Computed values

At the SCAN+rVV10 level, TiTeSe2 (No. 6) (remark: doubtful: it includes the strain energy of another functional's geometry) shows a ΔH_mix relative to TiSe3 (P21/m) and TiTe3 (P21/m) of 8.884 meV atom⁻¹.
According to HSE06, ScPdAuAg (No. 119) (remark: doubtful: it includes the strain energy of another functional's geometry) has a formation enthalpy of -0.67 eV atom⁻¹.
At the HSE03 level, the point defect Cd_Ga in YPdGa2 (No. 63) (1 in every 16 substituted) shows a density of states within about 0.4 eV of the Fermi energy of 0.386 states/eV per atom.
At the r2SCAN level, Au2SiTe4 (No. 121) shows a theoretical band-gap energy of 0.00 eV.
According to PET-OMat-S (machine-learned potential), the point defect W_Hf[0] in HfWZn4 (No. 216) (relative to the pure elements, supercell of 24 atoms) has a defect formation energy of 1.09 eV.
At the HISS level, the (101) face of gadolinium orthoniobate (No. 88) (14.2 Å thick) shows a conduction band minimum below the vacuum level of 1.05 eV.
According to rVV10, the point defect Sr_In (site 1 of 2) in γ-indium(II) selenide (No. 160) (1 in every 14 substituted) has an a-axis lattice constant of 4.181 Å, a lattice parameter c of 25.09 Å, an average nearest-neighbor distance at the 4-coordinate dopant site of 3.010 Å and a relative change in volume per atom of 2.827 %.
According to HSE06, the (010) surface of Fe5Ni (C2/m) (3.6 Å film) (remark: not the ground state) has a theoretical band-gap energy of 0.00 eV.
At the r2SCAN level, a vanadium-for-tungsten substitution (site 2 of 3) in Ta3W3C2N4 (No. 156) (8.33% V-doped) shows a density of states within about 0.4 eV of the Fermi energy of 0.131 states/eV per atom.
According to MS-PBEl, W6Mo (No. 139) has a density of states within about 0.2 eV of the Fermi energy of 0.484 states/eV per atom.
At the r2SCAN level, the point defect Si_Ga (next to 8 Ga and 4 Hf) in Mg2HfGa5 (No. 12) (1 in every 20 substituted) (remark: doubtful) shows a density of states within about 0.4 eV of the Fermi energy of 0.332 states/eV per atom.
According to r2SCAN, Sb substituting for Ge in SrCd2Ge2 (I4/mmm) (1 in 10) has a substitutional energy of -0.01 eV.
According to PET-OMat-S (machine-learned potential), the point defect V_P[0] (site 1 of 4) in In5Ga3P4As4 (No. 160) (relative to the pure elements, supercell of 48 atoms) has a defect formation energy of 2.07 eV.
At the LDA level, the (010) face of ordered In0.25Al0.75Sb (No. 8) (6.6 Å thick) shows a theoretical band-gap energy of 0.17 eV.
According to vdW-DF2, SrCaPd2P2 (No. 25) has a density of states within about 0.4 eV of the Fermi energy of 0.512 states/eV per atom.
At the rVV10 level, the point defect Br_Cl (site 2 of 2) in Ti2HgCl4 (No. 2) (1 in every 16 substituted) shows an a-axis lattice constant of 3.263 Å, a cell parameter along the b axis of 5.929 Å, a lattice parameter c of 9.352 Å, an average nearest-neighbor distance at the 3-coordinate dopant site of 2.687 Å and a relative change in volume per atom of 1.781 %.
At the MN12-SX level, Ca8BiSb5 (No. 82) shows a density of states within about 0.4 eV of the Fermi energy of 0.593 states/eV per atom.
According to PBEsol, Au substituting for Cu in Ca2LaCu (P4mm) (1 in 8) has a density of states within about 0.4 eV of the Fermi energy of 1.141 states/eV per atom.
According to r2SCAN+rVV10, the point defect Mo_Ti in CaTi2O4 (No. 63) (1 in every 12 substituted) has a density of states within about 0.4 eV of the Fermi energy of 0.284 states/eV per atom, a total magnetization of the cell of 0.013 Bohr magnetons and a max. atomic spin moment m_s of 1.045 Bohr magnetons.
According to HSE06@PBE, the point defect N_S in 2H-stannic sulfide (1 in every 18 substituted) has a theoretical widest DOS gap near the Fermi level E_F of 1.710 eV and a theoretical E_LUMO − E_HOMO of 1.710 eV. In experiments on undoped SnS2 (CdI2 type, P-3m1), the band gap is 2.21 eV (single crystal, 300 K, indirect, allowed transitions, optical absorption).
According to r2SCAN, YNi4P2 (No. 136) has an a-axis lattice constant of 7.065 Å, a lattice parameter c of 3.567 Å, a density of 7.192 g cm⁻³, a mean nearest-neighbour (NN) spacing of 2.362 Å and a minimum interatomic distance of 2.291 Å.
According to r2SCAN, the (11-20) surface of V2NAs (P63/mmc) (7.6 Å film) has an E_vac − E_F of 4.68 eV.
At the r2SCAN level, a neutral As vacancy in KNa2AsS4 (I-42m) (32-atom cell, from the pure elements) shows a defect formation energy of 5.36 eV.
At the PBEsol level, La3BiS2 (No. 164) shows a density of states within about 0.2 eV of the Fermi energy of 0.476 states/eV per atom, a shear modulus (VRH average) of 37.58 GPa, an E_Hill of 96.44 GPa, an elastic stiffness constant C11 of 122.2 GPa, an elastic stiffness constant C12 of 42.02 GPa and an elastic stiffness constant C13 of 59.03 GPa.
At the r2SCAN+D3(BJ) level, the point defect V_F[0] (site 2 of 2) in SnI2O6F2 (No. 4) (relative to the pure elements, supercell of 44 atoms) shows a defect formation energy of 4.64 eV.
According to PBEsol, the (110) face of MgMo4Ir5 (No. 123) (7.8 Å thick) has an E_vac − E_F of 4.74 eV.
According to PBEsol, the point defect Ga_B in Ca3IrNi6B2 (No. 12) (1 in every 6 substituted) has a density of states within about 0.4 eV of the Fermi energy of 0.573 states/eV per atom.
At the PBEsol level, the point defect Hf_Nb (next to 13 Nb and 1 Pd) in Nb2Pd (No. 129) (1 in every 16 substituted) shows a density of states within about 0.4 eV of the Fermi energy of 0.865 states/eV per atom.
According to LDA, the point defect Zn_In in InAl5P3Sb3 (No. 156) (1 in every 4 substituted) (remark: doubtful) has a total magnetization of the cell of 0.004 Bohr magnetons and a max. atomic spin moment m_s of 0.001 Bohr magnetons.
At the r2SCAN level, beta-FeB (Pnma) shows a magnetic moment of 0.92 Bohr magnetons per atom. As measured, it has a saturation moment per atom of 0.56 μB (extrapolated to 0 K).
According to r2SCAN+rVV10, a vanadium-for-niobium substitution (next to 12 Cr, 3 Nb and 1 W) in Nb3WCr8 (No. 156) (1 in every 9 substituted) (remark: doubtful: it includes the strain energy of another functional's geometry) has a substitutional energy of 0.28 eV.
According to r2SCAN+rVV10, B at the Zn position in pyrite-type zinc peroxide (1 in 8) has a substitutional energy of 0.42 eV.